Simulation summary

compound, symmetry, system, method, remark, result
monoclinic Pb3SSeTe, C2/m, -, HSE06 hybrid DFT, -, unit-cell edge length a 14.57 Å; lattice constant b 4.408 Å; unit cell dimension c 12.42 Å; crystallographic density Dx 7.915 g/cm^3; mean nearest-neighbor separation 3.024 Å; conventional unit cell angle β 115.2 deg
trigonal HgZn7S8, P3m1, "neutral Hg-on-Zn antisite defect (site 4 of 7), 48-atom supercell, referenced to the pure elements", DFT-LDA, doubtful: it includes the strain energy of another functional's geometry, formation energy E_f 1.08 eV
monoclinic Ag2HgSiSeTe3, Cm, -, DFT (PBEsol), -, formation enthalpy -0.10 eV per atom
orthorhombic Cd2GeAs4, Pnma, "Mo on the Cd site, on 1 of 8 sublattice sites", LAK, -, net spin magnetisation per cell 2 μ_B; largest single-site spin moment (m_max) 1.771 μ_B
MnIr5, -, "(010) film, ca. 11 Å thick, outermost iridium exchanged for rhodium", r2SCAN meta-GGA, -, average DOS within approximately ±0.2 eV of the Fermi level 1.135 states/eV per atom; spin polarization near EF 28.84 %; largest single-site spin moment (m_max) 3.534 μ_B
SrLa2, -, "(110) film, ca. 8 Å thick", LDA+U+SOC, -, average DOS within approximately ±0.2 eV of the Fermi level 1.651 states/eV per atom
monoclinic RbTlCdSe2, C2/m, "P on the Se site (3-fold site), on 1 of 12 sublattice sites", r2SCAN meta-GGA, -, substitution energy E_sub 2.32 eV
tetragonal Sc2ZrCo3, P4/mmm, -, DFT (PBEsol), -, magnetization M 0.12 Bohr magnetons per atom
orthorhombic CaLaNiCu (010), Amm2, 7.9 Å thin film, rev-vdW-DF2, -, E_vac − EF 3.28 eV
Fe2Co3, -, "(0001) film, about 10 Å thick ({111} on the underlying cubic axes), with Ru for the outermost Fe", PBEsol+SOC, -, average DOS within approximately ±0.2 eV of the Fermi level 1.389 states/eV per atom; largest single-site spin moment (m_max) 1.508 μ_B; largest orbital moment magnitude on any atom 0.072 μ_B
Pb4SnS2Se3, R-3m, "(11-20) surface, 8.5 Å film", SevenNet-0 (machine-learned potential), -, E_surf 0.20 J m⁻²
tetragonal NiBi2O6, P4_2/mnm, -, HSE06 hybrid DFT, doubtful: it includes the strain energy of another functional's geometry, formation enthalpy -0.79 eV per atom
MgAu2O4, C2/c, "neutral Mg-on-Au antisite, 28-atom cell", r2SCAN meta-GGA, -, mean outward NN displacement Δr around the defect 0.015 Å; largest displacement of a host atom 0.434 Å
tetragonal Hf2CoAl8, P4/mmm, "Ti on the Hf site, on 1 of 8 sublattice sites", BEEF-vdW, -, average DOS within approximately ±0.4 eV of the Fermi level 0.392 states/eV per atom
Mo2GaC MAX phase, -, "Au on the Mo site, on 1 of 16 sublattice sites", HSE06 hybrid DFT, -, average DOS within approximately ±0.4 eV of the Fermi level 0.390 states/eV per atom
NbNi2Te2Se, P21/m, -, PBEsol+DMFT, -, long-time d-shell moment in the paramagnet (maximum over sites) 0.117 μ_B; max. instantaneous d moment 1.738 μ_B; quasiparticle mass enhancement 1.299
LaNiCuSi2, -, "(100) film, thickness: approx. 8 Å, indexing: ordered cell, substitution: Ag for outermost Cu", DFT (PBEsol), -, E_vac − EF 4.07 eV
trigonal Pt4SSe7, P3m1, -, vdW-DF-C09, -, average DOS within approximately ±0.4 eV of the Fermi level 0.214 states/eV per atom
orthorhombic SrTeO4 (100), Pbcn, 8.4 Å thin film, DFT (PBEsol), -, electron affinity 5.10 eV
monoclinic Li2PbO3 (010), C2/c, 13.9 Å thin film, HSE06 hybrid DFT, -, E_surf 1.38 J m⁻²
monoclinic BaV3O8, P2_1/m, "Cl on the O site (site 6 of 6), dopant: Cl, 6.25%", LDA+U, -, net spin magnetisation per cell 3 μ_B; largest single-site spin moment (m_max) 1.003 μ_B
cubic Cs2CeI6 (111), Fm-3m, 13.6 Å thin film, HSEsol, -, theoretical lowest direct band-gap energy E_dir 1.940 eV
tetragonal TaNb4Mn5 (101), P4/mmm, 11.9 Å thin film, WC, doubtful: it includes the strain energy of another functional's geometry, E_surf 3.60 J m⁻²
rhombohedral Sr3Bi2, R-3c, "Sn on the Bi site, on 1 of 12 sublattice sites", r²SCAN+D3(BJ), -, net spin magnetisation per cell 1 μ_B; largest single-site spin moment (m_max) 0.380 μ_B